Computed values

## TiNb2O4 [P-1]
r²SCAN+U results
largest atomic moment: 0.65 μB
magnetisation: 0.00 T
size of the spin polarisation at Fermi level: 0.00 %
lead of parallel spins over the best other order: -10 meV per magnetic atom

## Mg2HgO3 [P63/mmc]
r²SCAN+rVV10 results
volume: 11.7 Å³/atom

## Fe3AlF12 [C2]
r²SCAN+U results
remark: not an altermagnet
spin polarisation of a current along its best direction: 0.00 %
largest altermagnetic splitting: 0.00 eV
mean altermagnetic splitting: 0.000 eV

## Zn3Fe2SiS8 [P-4]
r²SCAN results
largest atomic moment: 3.43 μB
magnetisation: 0.00 T
lead of parallel spins over the best other order: -477 meV per magnetic atom